{"compound": "wurtzite GaN", "space_group": "P63mc", "system": "interstitial Co, charge +2, spin 3/2, about C3v symmetry, nucleus: Co with 3 N at 2.04 Å and 6 Ga at 2.32 to 2.58 Å, part of the defect and with the most spin", "method": "HSE", "net unpaired spin inside the atomic Voronoi polyhedron [electrons]": 2.527, "integrated s spin density inside the atomic PAW sphere [electrons]": 0.007, "p-projected spin magnetization within the atom's PAW sphere [electrons]": 0.024, "integrated d spin density inside the atomic PAW sphere [electrons]": 2.471}
{"compound": "the gas-phase abstraction MoCl4 + CH3 → MoCl3 + CH3Cl", "method": "CCSD(T)//ωB97X-D3(BJ)", "remark": "the same calculation in ωB97M-V missed its lab check on transition metals' reaction enthalpies", "enthalpy of reaction at 298 K [kJ/mol]": -23.1}
{"compound": "e + BCl₃(OH₂) → H₂O + BCl₃+ + 2e (dissociative ionization, gas phase)", "method": "ωB97M-V//ωB97X-D3(BJ)", "remark": "not checked against measurements", "minimum energy thermochemically required for the reaction at 0 K [eV]": 11.65}
{"compound": "α-Ta₅Si₃", "system": "cell and coordinates from the r²SCAN meta-GGA", "method": "r2SCAN + SOC", "average Fermi velocity [×10⁵ m/s]": 4.86}
{"compound": "low-cristobalite SiO₂(101) carrying 4.9 NH₂ per 100 Å²", "system": "reaction N-H* + SiCl4 → N-SiCl3* + HCl (first ligand exchange), 1.63 nm² supercell", "method": "HSE06-D3(BJ)//r2SCAN+rVV10 with a ωB97M-V cluster correction", "remark": "r2SCAN+rVV10 missed its lab check on barriers; the surface is metastable, as it has a lower form", "transition-state energy above the adsorbed reactants [eV]": 0.28, "transition-state energy relative to the separated reactants [eV]": -0.20, "E(TS) − E(adsorbed products) [eV]": 0.21, "largest energy rise from any state to any later state along the reaction coordinate, including product desorption [eV]": 0.31}
{"compound": "gaseous La(OH)⁻", "system": "doublet, anion of: hydroxolanthanum", "method": "ωB97X-D3(BJ)", "vibrational wavenumber in the harmonic approximation (mode 1 out of 4, lowest first) [cm-1]": 230, "vibrational wavenumber in the harmonic approximation (mode 2 out of 4, lowest first) [cm-1]": 236, "vibrational wavenumber in the harmonic approximation (mode 3 out of 4, lowest first) [cm-1]": 512, "vibrational wavenumber in the harmonic approximation (mode 4 out of 4, lowest first) [cm-1]": 3989}
{"compound": "hydroxylated monoclinic HfO2(-111), with 2.3 terminal OH and 2.3 bridging OH per nm², then modified (OH replaced by Cl: 0.8 per nm²)", "system": "recoil ejection of Cl from the surface, kick along the outward normal to the Cl atom, which has 3 Cl-Hf bonds to the surface and is outermost, 1.31 nm² cell at 0 K", "method": "HSE06 on r2SCAN geometries", "remark": "not checked against measurements", "energy required to fully detach neutral Cl without re-optimisation of any atomic positions [eV]": 5.41}
{"compound": "AlN", "space_group": "P6₃mc", "system": "wurtzite, (101̄0)[0001] shear, all other stress components relaxed", "method": "r²SCAN", "length of the most stretched Al–N bond at 0% shear strain [Å]": 1.887, "length of the most stretched Al–N bond at 1.4% shear strain [Å]": 1.890, "length of the most stretched Al–N bond at 3.5% shear strain [Å]": 1.896, "length of the most stretched Al–N bond at 7% shear strain [Å]": 1.908, "length of the most stretched Al–N bond at 10.5% shear strain [Å]": 1.922, "length of the most stretched Al–N bond at 14% shear strain [Å]": 1.939}
{"compound": "Al₇BN₈", "space_group": "Cm", "system": "B-site Si (Si(B)), ordered compound, μ_i set to the pure elements", "method": "r2SCAN with HSE06 band edges", "remark": "not checked against measurements", "formation energy with the Fermi level at midgap [eV]": -1.98, "ground-state defect charge for E_F − E_V = E_g/2 [e]": 1}
{"compound": "wz-Al₀.₇₅Sc₀.₂₅N with a cation-site Y concentration of 4.17%", "system": "zero stress, one Al₃₄Sc₁₂Y₂N₄₈ special quasirandom structure (SQS)", "method": "r2SCAN+rVV10", "ρ [g/cm³]": 3.474, "effective polar phonon frequency (⊥ c) [cm-1]": 609, "effective polar phonon frequency along the c axis [cm-1]": 499}
{"compound": "beta-Ga₂O₃", "space_group": "C2/m", "system": "Ga-site Cu (Cu(Ga)), 6-fold O-coordinated Ga site, mean distance 2.00 Å, total magnetic moment 3 μB for q = +1 and 2 μB for q = 0", "method": "HSE", "remark": "such values missed their lab check", "effective phonon frequency ħΩ for charge state +1 in the +1/0 configuration coordinate diagram [meV]": 34, "relaxation energy in charge state 0, from the equilibrium geometry of charge state +1 [eV]": 1.25, "S (q = 0, from the q = +1 geometry)": 29, "effective phonon frequency ħΩ for charge state 0 in the +1/0 configuration coordinate diagram [meV]": 38, "photoluminescence linewidth at 0 K for recombination of a conduction-band electron with the defect in charge state +1 [eV]": 0.63}
{"compound": "reaction Si3H8* → SiH3SiHSiH3* + H* on Ru/Si-terminated CsCl-type RuSi(110) precovered with 1.2 dmbd per nm²", "system": "1.7 nm² cell, dmbd: 2,3-dimethylbutadiene", "method": "harmonic transition-state theory on optB88-vdW//rev-vdW-DF2", "remark": "the same calculation in rev-vdW-DF2 missed its lab check on clean surfaces' barriers; a bond is so stretched that an adsorbate may be little more than its pieces; an adsorbed state may be short-lived; the surface itself rearranges", "log10 of the reverse rate constant in s⁻¹ at 300 °C, per site at unit coverages": 11.4}
{"compound": "one N atom replacing one O atom in amorphous In-Ga-Zn oxide (In:Ga:Zn atomic ratio 3:2:1)", "system": "site: O, original bond lengths: O–Ga 1.85 and 1.97 Å, O–In 2.25 and 2.63 Å", "method": "HSE", "remark": "a learned potential made the glass; not checked against measurements, and a related check on crystals missed; a single hole may be bound too weakly; one site in one model; includes a lasting rearrangement of the glass", "(0/-) level's depth below the conduction band minimum [eV]": 1.29, "(0/-) level relative to the valence band maximum [eV]": 1.21}
{"compound": "O at an interstitial site in amorphous In-Zn oxide (In:Zn = 1:3 at. ratio)", "system": "at a site where it rests at charge 0 as a peroxide ion, with O bonded to Zn at 1.98 Å, Zn at 2.04 Å, Zn at 2.42 Å, and O bonded to Zn at 1.98 Å, Zn at 2.04 Å, Fermi level at the conduction band minimum, against ½O2", "method": "r²SCAN", "remark": "a learned potential made the glass; not checked against measurements, and a related check on crystals missed; a single hole may be bound too weakly; one site in one model", "formation energy in charge state -1 [eV]": 0.45}
{"compound": "amorphous Al₂O₃ with 7.2 OH/nm²", "system": "reaction Hf(NO3)4 → Hf(NO3)3* + NO3*, 1.11 nm² supercell", "method": "optB88-vdW//r2SCAN+rVV10", "remark": "r2SCAN+rVV10 missed its lab check on barriers; a lower path may exist; includes a surface proton's move; one patch of a glass that a learned potential made; other bonds change too; the slab has a lower form", "ΔE‡ (from the adsorbed state) [eV]": 1.78}
{"compound": "amorphous indium gallium zinc oxide with an atomic ratio of In:Ga:Zn = 5:1:3", "system": "In atom (neighbours O at 2.12, 2.13, 2.16, 2.18, 2.23 and 2.39 Å; nearest metal In at 3.08 Å; 4.46 Å from the defect) at an O vacancy (charge +1; the missing O was bonded to 3 In and 1 Zn; nearest metals In at 1.9 Å, In at 2.1 Å, In at 2.7 Å, Zn at 2.7 Å and In at 3.6 Å)", "method": "r²SCAN", "remark": "a learned potential made the glass; it may ionize in a larger cell; this form is never the stable one in HSE06", "local s spin magnetization inside the PAW sphere [electrons]": 0.002, "p-projected spin density integrated over the atomic PAW sphere [electrons]": 0.001, "on-site d spin population (PAW sphere) [electrons]": 0.001}
{"compound": "CaPb", "space_group": "P4/mmm", "system": "cell and coordinates from the r²SCAN meta-GGA", "method": "LAK + Boltzmann transport with a constant mean free path", "remark": "the same calculation in r2SCAN missed its lab check; the lattice has imaginary phonons at 295 K in one or more functionals; the mean Hall coefficient's sign depends on the scattering that is assumed; so anisotropic that a polycrystal's value can lie far from the mean", "ordinary low-field Hall coefficient R_H for B ∥ a at 295 K (negative for electrons) [×10⁻¹⁰ m³/C]": 2.64, "ordinary weak-field Hall coefficient at 295 K with the field along the c axis (negative for electron-like carriers) [×10⁻¹⁰ m³/C]": -0.919, "orientation-averaged normal Hall coefficient at 295 K (low field, negative for n-type conduction) [×10⁻¹⁰ m³/C]": 1.46}
{"compound": "InSb", "space_group": "F4̄3m", "system": "Sc_In at the ISF on the (111) plane, q = 0", "method": "r2SCAN (VASP)", "remark": "not checked against measurements", "E_seg at the site nearest the fault plane, negative for binding [eV]": -0.070, "change in the fault energy per 1% of sites (of the In sites, estimated for a dilute random solution) [mJ/m²]": -1.2}
{"compound": "SiCl on the Si-terminated (111) surface of C54-phase TiSi₂", "method": "rev-vdW-DF2", "shortest adsorbate-surface Si-Si bond length [Å]": 2.36, "shortest adsorbate-to-substrate Si–Ti bond distance [Å]": 2.57, "Si–Cl bond length in the adsorbate [Å]": 2.08}
{"compound": "isolated neutral Mg–Kr diatomic system", "system": "lowest electronic state found, unrestricted calculation", "method": "scalar-relativistic r2SCAN", "expectation value of the S² operator with the atoms 3 Å apart": 0.00, "expectation value of the S² operator with the atoms 3.25 Å apart": 0.00, "expectation value of the S² operator with the atoms 3.5 Å apart": 0.00, "expectation value of the S² operator with the atoms 3.75 Å apart": 0.00}
{"compound": "amorphous InGaZnO4 (cooled at 270 K/ps)", "system": "Ga atom (bonded to 6 O at 1.93 to 2.16 Å), defect-free, quenched sample 1", "method": "r²SCAN", "remark": "such values missed their lab check; a learned potential made the glass", "NQCC C_Q for Ga-71 [MHz]": 5.7, "EFG asymmetry parameter η": 0.83}
{"compound": "interstitial O₂ molecule in a-InGaZnO of composition In:Ga:Zn = 2:3:1", "system": "averaged over void-adjacent sites", "method": "r²SCAN", "remark": "a learned potential made the glass; not checked against measurements, and a related check on crystals missed", "correlation energy U including structural relaxation [eV]": -0.16}
{"compound": "amorphous SiO₂ with one OH group per six Si atoms (Si₃₆O₇₅H₆ model)", "system": "one H2O molecule, lowest-energy site in one cell, centered 2.45 Å from the nearest atom of the pristine glass, shortest contact O–H 1.73 Å", "method": "rev-vdW-DF2 on r2SCAN+rVV10 geometries", "remark": "not checked against measurements; the glass is a bond-switching model", "gas insertion energy E_ins (w.r.t. the free gas, negative for binding) [eV]": -0.67}
{"compound": "In₃AlAs₄", "space_group": "P4̄3m", "system": "Al-site Mg (Mg(Al)), ordered alloy", "method": "HSE", "remark": "not checked against measurements", "q_max (stable charge states) [e]": 0.00, "q_min (lowest stable charge state) [e]": -1}